DFT results

When orthorhombic TiNb₂Co₂NiSi₃ (110) (space group #62) (ISPIN = 1) is calculated with r²SCAN, the surface energy is 2.83 J/m2.
We ran r²SCAN on the (0001) surface of Y5Si3C (space group P63/mcm) (another cut) and found that its surface energy is 1.24 J/m2.